First-principles data

HSE06 gives 4H-zinc(II) sulfide (space group P6$_{3}$mc) a theoretical band gap of 3.50 eV. In experiments on it, the band gap is 3.85 eV (4H).